{"compound": "hexagonal LaB4C4", "space_group": "P-6m2", "method": "MS2", "density of states within about 0.4 eV of the Fermi level [states/eV per atom]": 0.335}
{"compound": "rhombohedral CoV3Mo2", "space_group": "R-3m", "method": "r²SCAN+rVV10", "density of states within about 0.4 eV of the Fermi level [states/eV per atom]": 1.225}
{"compound": "tetragonal Au2Nb3", "space_group": "I4/mmm", "system": "Sn substitutional on Au, substitution level 1/10", "method": "r²SCAN+SOC", "density of states within about 0.4 eV of the Fermi level [states/eV per atom]": 0.575}
{"compound": "monoclinic Sn2TiIn3O6", "space_group": "C2/m", "method": "DFT-PBEsol", "density of states within about 0.4 eV of the Fermi level [states/eV per atom]": 0.250, "shear modulus (Hill average) [GPa]": 40.12, "Young's modulus (Hill average) [GPa]": 107.7, "highest zone-centre vibration of the computed cell [cm⁻¹]": 542.0, "largest spin moment on one atom [μB]": 0.504, "energy of mixing from InSnO2 and InTiO2 in the R-3m structure [meV/atom]": -41.48}
{"compound": "HfZr2S3Te3", "space_group": "P1", "system": "P substituting for S (next to 2 Hf and 1 Zr), 1 in 12", "method": "MS1", "density of states within about 0.4 eV of the Fermi level [states/eV per atom]": 0.165}
{"compound": "tetragonal RhCoTi4", "space_group": "P4/mmm", "method": "SOGGA11", "density of states within about 0.4 eV of the Fermi level [states/eV per atom]": 0.964}
{"compound": "tetragonal AgPt2Se4", "space_group": "I41/amd", "method": "MS-PBEl", "density of states within about 0.4 eV of the Fermi level [states/eV per atom]": 0.447}
{"compound": "tetragonal Co2ErSi2", "space_group": "I4/mmm", "method": "HSE03", "density of states within about 0.4 eV of the Fermi level [states/eV per atom]": 0.264, "spin polarisation near the Fermi level [%]": 0.84, "largest spin moment on one atom [μB]": 3.016}
{"compound": "orthorhombic MoVNbSi2", "space_group": "Cmmm", "method": "r²SCAN-L", "density of states within about 0.4 eV of the Fermi level [states/eV per atom]": 0.711}
{"compound": "tetragonal Ga9Hf2Mg", "space_group": "P4/mmm", "system": "Zr substitutional on Hf, substitution level 1/8", "method": "DFT-HSE06", "density of states within about 0.4 eV of the Fermi level [states/eV per atom]": 0.341}
{"compound": "monoclinic PtCo8RhNi", "space_group": "Cm", "method": "DFT-r2SCAN", "density of states within about 0.4 eV of the Fermi level [states/eV per atom]": 0.871, "spin polarisation near the Fermi level [%]": -70.81, "largest spin moment on one atom [μB]": 2.051, "energy of mixing from Rh2Co8Pt and Ni2Co8Pt in the C2/m structure [meV/atom]": -1.027}
{"compound": "ZrMo3S7Cl", "space_group": "P1", "system": "far pair", "method": "GFN1-xTB (tight binding)", "remark": "doubtful: it relaxed to a cell whose proportions differ from the given one's by over 8%", "density of states within about 0.4 eV of the Fermi level [states/eV per atom]": 0.476, "interaction energy of the pair (negative for attraction) [eV]": 1.394}
{"compound": "trigonal BiIn3Au3Sb2", "space_group": "P3m1", "system": "Ga substitutional on Au (next to 4 In and 4 Sb), substitution level 1/12", "method": "HISS", "remark": "doubtful", "density of states within about 0.4 eV of the Fermi level [states/eV per atom]": 0.323}
{"compound": "full-Heusler PbPd2Dy", "method": "DFT-r2SCAN", "density of states within about 0.4 eV of the Fermi level [states/eV per atom]": 1.411, "spin polarisation near the Fermi level [%]": -66.76, "largest spin moment on one atom [μB]": 4.800}
{"compound": "rhombohedral WSiC2", "space_group": "R3m", "method": "DFT-HSE06", "density of states within about 0.4 eV of the Fermi level [states/eV per atom]": 0.282}
{"compound": "tetragonal Al4Cu2Fe", "space_group": "I4/mmm", "system": "Co substitutional on Cu, 25% Co doping", "method": "DFT-HSE06", "density of states within about 0.4 eV of the Fermi level [states/eV per atom]": 0.235, "spin polarisation near the Fermi level [%]": -24.84, "net spin moment of the cell [μB]": 4.754, "largest spin moment on one atom [μB]": 2.073}
{"compound": "C15 Cr2Nb", "space_group": "Fd-3m", "system": "Cu substitutional on Cr, substitution level 1/16", "method": "DFT-PBEsol", "remark": "doubtful: the average over energy may be far from the value at the Fermi level itself, and can even change the other way", "density of states within about 0.4 eV of the Fermi level [states/eV per atom]": 1.055}
{"compound": "hexagonal Cu7Ni2", "space_group": "P-62m", "system": "Pd substitutional on Cu (13-fold site), 14.3% Pd doping", "method": "optB88-vdW", "density of states within about 0.4 eV of the Fermi level [states/eV per atom]": 0.746}
{"compound": "rhombohedral Al6Ti7", "space_group": "R-3m", "system": "neutral Al vacancy, cell size N_atoms = 52", "method": "DFT-HSE06", "density of states within about 0.4 eV of the Fermi level [states/eV per atom]": 0.540}
{"compound": "hexagonal Ru2B3", "space_group": "P63/mmc", "system": "Sc substitutional on Ru, substitution level 1/16", "method": "DFT (LDA)", "density of states within about 0.4 eV of the Fermi level [states/eV per atom]": 0.248}
{"compound": "Yb2SnGe2", "space_group": "P4/mbm", "method": "DFT-r2SCAN", "remark": "doubtful: the average over energy may be far from the value at the Fermi level itself, and can even change the other way", "density of states within about 0.4 eV of the Fermi level [states/eV per atom]": 4.247}
{"compound": "cubic CuPt7", "space_group": "Fm-3m", "system": "Sb substitutional on Pt (next to 2 Cu and 10 Pt), substitution level 1/28", "method": "r²SCAN+SOC", "density of states within about 0.4 eV of the Fermi level [states/eV per atom]": 0.961}
{"compound": "hexagonal InZr4MgC2", "space_group": "P-6m2", "method": "DFT (LDA)", "density of states within about 0.4 eV of the Fermi level [states/eV per atom]": 0.556}
{"compound": "cubic Al12V", "space_group": "Im-3", "system": "Ge substitutional on Al, substitution level 1/24", "method": "r²SCAN+SOC", "density of states within about 0.4 eV of the Fermi level [states/eV per atom]": 0.455}